BEEF-vdW gives a (010) slab of monoclinic Mo$_{2}$TiZrC$_{4}$ in C2/m (slab thickness = 7.7 Å) an average DOS within approximately ±0.2 eV of the Fermi level of 0.608 states/eV per atom.

HSE06 gives a (10$\bar{1}$0) slab of hexagonal Al$_{3}$IrRu$_{2}$Sc$_{3}$ in P$\bar{6}$2m (slab thickness = 11.7 Å) an average DOS within approximately ±0.2 eV of the Fermi level of 0.290 states/eV per atom.

HSE12s gives a (001) slab of monoclinic ZrLaTe$_{3}$ in C2/m (slab thickness = 9.4 Å) an average DOS within approximately ±0.2 eV of the Fermi level of 0.489 states/eV per atom.

GGA-PBEsol predicts that a (110) slab of tetragonal NiPt$_{3}$Fe$_{4}$ in P4/mmm (slab thickness = 3.8 Å) has an average DOS within approximately ±0.2 eV of the Fermi level of 1.023 states/eV per atom, a spin polarization near E$_{F}$ of -55.41 % and a largest atomic spin magnetic moment of 3.092 Bohr magnetons.

r²SCAN predicts that a (10$\bar{1}$0) surface slab of AlFe$_{3}$ (~9 Å thick ({10-10} of the parent hexagonal lattice)) has an average DOS within approximately ±0.2 eV of the Fermi level of 0.655 states/eV per atom, a spin polarization near E$_{F}$ of -32.55 % and a largest atomic spin magnetic moment of 2.712 Bohr magnetons.

r2SCAN+D3(BJ) predicts that the (010) surface of Y2Rh2Zn in Immm (8.7 Å film) has an average DOS within approximately ±0.2 eV of the Fermi level of 0.520 states/eV per atom.

r²SCAN gives triclinic Ga$_{3}$Zn$_{7}$ in P$\bar{1}$ an average DOS within approximately ±0.2 eV of the Fermi level of 0.252 states/eV per atom, a VRH shear modulus G of 18.20 GPa, a Young's modulus E in the Hill approximation of 50.08 GPa, a polycrystalline Poisson's ratio ν (Hill average) of 0.376, a longitudinal sound speed in the polycrystalline material of 3.582 km s⁻¹ and a transverse elastic wave velocity in the polycrystal of 1.599 km s⁻¹.

SOGGA gives a (001) slab of tetragonal TaSc$_{8}$ in I4/mmm (slab thickness = 9.0 Å) an average DOS within approximately ±0.2 eV of the Fermi level of 1.649 states/eV per atom.

LDA gives a (100) slab of tetragonal Pt$_{4}$BaSi$_{4}$ in I4/m (slab thickness = 16.9 Å) an average DOS within approximately ±0.2 eV of the Fermi level of 0.344 states/eV per atom.

LDA predicts that a nanosheet of monoclinic Ta$_{2}$Hf$_{2}$S$_{3}$Se$_{5}$ in Pm (2 ML) has an average DOS within approximately ±0.2 eV of the Fermi level of 0.419 states/eV per atom.

HSE06 gives a (100) slab of monoclinic Zr$_{8}$N$_{3}$O$_{2}$ in C2/m (slab thickness = 15.6 Å) an average DOS within approximately ±0.2 eV of the Fermi level of 0.468 states/eV per atom.

GGA-PBEsol predicts that a (100) slab of tetragonal Cr$_{3}$Mo$_{4}$ in I4/mmm (slab thickness = 6.0 Å) has an average DOS within approximately ±0.2 eV of the Fermi level of 1.321 states/eV per atom.

vdW-DF3-opt1 gives the (101) surface of Nb5VW4 in P4/mmm (12.5 Å film) an average DOS within approximately ±0.2 eV of the Fermi level of 1.027 states/eV per atom.

HSE06 predicts that a (100) slab of tetragonal Zn$_{8}$Ta in I4/mmm (slab thickness = 8.2 Å) has an average DOS within approximately ±0.2 eV of the Fermi level of 0.359 states/eV per atom.

SG4 gives a (100) slab of orthorhombic Au$_{6}$La$_{5}$Sr in Cmmm (slab thickness = 7.9 Å) an average DOS within approximately ±0.2 eV of the Fermi level of 0.843 states/eV per atom.

r²SCAN gives a (110) slab of monoclinic VNb$_{4}$C$_{5}$ in C2/m (slab thickness = 5.9 Å) an average DOS within approximately ±0.2 eV of the Fermi level of 0.493 states/eV per atom.

r²SCAN gives a (101) slab of tetragonal Al$_{2}$Co$_{3}$Mo in P4/mmm (slab thickness = 5.2 Å) an average DOS within approximately ±0.2 eV of the Fermi level of 0.654 states/eV per atom.

GGA-PBEsol gives a (10$\bar{1}$0) slab of hexagonal NbTiSi in P$\bar{6}$2m (slab thickness = 17.6 Å) an average DOS within approximately ±0.2 eV of the Fermi level of 0.713 states/eV per atom.

r²SCAN predicts that a (100) slab of monoclinic In$_{2}$Ag$_{8}$Mg in C2/m (slab thickness = 14.3 Å) has an average DOS within approximately ±0.2 eV of the Fermi level of 0.337 states/eV per atom.

GGA-PBEsol gives orthorhombic Al$_{3}$Ir in Cmcm an average DOS within approximately ±0.2 eV of the Fermi level of 0.223 states/eV per atom.

GGA-PBEsol gives the (110) surface of ScZr4Cu in P4/mmm (4.5 Å film) an average DOS within approximately ±0.2 eV of the Fermi level of 1.403 states/eV per atom.

r²SCAN predicts that a (11$\bar{2}$0) slab of hexagonal PdBaAs in P$\bar{6}$m2 (slab thickness = 8.6 Å) has an average DOS within approximately ±0.2 eV of the Fermi level of 0.701 states/eV per atom.

GGA-PBEsol gives orthorhombic In$_{2}$RhLa in Cmcm an average DOS within approximately ±0.2 eV of the Fermi level of 0.456 states/eV per atom.

HSE06 gives the (010) surface of HfZr2Rh3 in Immm (8.7 Å film) an average DOS within approximately ±0.2 eV of the Fermi level of 0.630 states/eV per atom.

HISS predicts that a (001) slab of tetragonal SnNb$_{2}$ in I4/mmm (slab thickness = 13.6 Å) has an average DOS within approximately ±0.2 eV of the Fermi level of 0.731 states/eV per atom.

HSE06+D3(BJ) gives a nanosheet of trigonal PdPtTe$_{3}$S in P3m1 (2 ML) (remark: doubtful: the average over energy may be far from the value at the Fermi level itself, and can even change the other way) an average DOS within approximately ±0.2 eV of the Fermi level of 0.351 states/eV per atom.

r²SCAN gives a (110) slab of tetragonal Al$_{4}$Ni$_{3}$Rh in P4/mmm (slab thickness = 8.2 Å) an average DOS within approximately ±0.2 eV of the Fermi level of 0.512 states/eV per atom.

GGA-PBEsol gives a (100) slab of monoclinic SnCu$_{2}$Pd$_{2}$ in C2/m (slab thickness = 12.6 Å) an average DOS within approximately ±0.2 eV of the Fermi level of 0.400 states/eV per atom.

r2SCAN+SOC predicts that monoclinic PtCa$_{2}$As$_{2}$ in C2/m has an average DOS within approximately ±0.2 eV of the Fermi level of 0.287 states/eV per atom.

mBEEF predicts that a (100) slab of monoclinic AlCa$_{2}$F$_{8}$ in C2/m (slab thickness = 4.4 Å) (remark: doubtful: the average over energy may be far from the value at the Fermi level itself, and can even change the other way) has an average DOS within approximately ±0.2 eV of the Fermi level of 0.557 states/eV per atom.

BLYP gives monoclinic NiVGe in P2$_{1}$/m an average DOS within approximately ±0.2 eV of the Fermi level of 0.586 states/eV per atom.

WC predicts that a (100) slab of tetragonal GaNbZr in P4/nmm (slab thickness = 9.6 Å) has an average DOS within approximately ±0.2 eV of the Fermi level of 0.960 states/eV per atom.